First-principles data

| formula | case | theory | remark | result | experiment |
|---|---|---|---|---|---|
| C-type Dy2O3 | interstitial fluorine | DD-RSH-CAM | a lower state may be missing; a charge may not be stable; the host's gap may be too wide; this method missed its lab check; 4f levels left out | transition level above valence band (+1/0) 0.10 eV; transition level below conduction band (+1/0) 6.64 eV | - |
| cubic diamond (C) | substitutional nickel atom, ground-state structure at each charge state q | DFT (r2SCAN) | the spin is unsure | transition level above valence band (0/-1) 2.24 eV; pressure coefficient of the transition level's height above the valence band (0/-1) 4 meV/GPa; pressure coefficient of the transition level's depth below the conduction band (0/-1) 1 meV/GPa | C (diamond, Fd-3m): defect level above the valence band 3 eV (for Ni, substitutional Ni, 0/- transition (acceptor), photo-EPR) |
| free-standing 2H-WSe2 monolayer with Si at the W site | - | rev-vdW-DF2 | such values missed their lab check | transition level above valence band (-1/-2) 1.72 eV; transition level below conduction band (-1/-2) -0.12 eV; transition level relative to the vacuum level (-1/-2) -3.59 eV | - |
| an adatom of K on free-standing monolayer 1T-SnS2 | - | dielectric-dependent range-separated hybrid r2SCAN | depends on the cell's size; such values missed their lab check | transition level above valence band (0/-1) 3.29 eV; transition level below conduction band (0/-1) 0.29 eV; transition level relative to the vacuum level (0/-1) -4.73 eV | - |